Computed values

BaCd2Si3O9 (P-1) | r2SCAN | average Bader volume of Ba: 23.8 Å³ | average Bader volume of Cd: 14.6 Å³ | average Bader volume of Si: 2.8 Å³ | average Bader volume of O: 14.9 Å³
Dy9Sb5O5 (P4/n) | r2SCAN | average Bader volume of Dy: 16.7 Å³ | average Bader volume of Sb: 41.7 Å³ | average Bader volume of O: 13.5 Å³
Hf2ZrPd9 (P4/mmm) | r2SCAN | average Bader volume of Hf: 12.4 Å³ | average Bader volume of Zr: 12.4 Å³ | average Bader volume of Pd: 17.0 Å³
YAu3Si2 (C2/m) | r2SCAN | average Bader volume of Y: 15.2 Å³ | average Bader volume of Au: 22.9 Å³ | average Bader volume of Si: 14.7 Å³